Simulation summary

r2SCAN meta-GGA predicts that tetragonal AgCuInGaTe4 in I-4 has an electronic permittivity by r2SCAN of 11.02.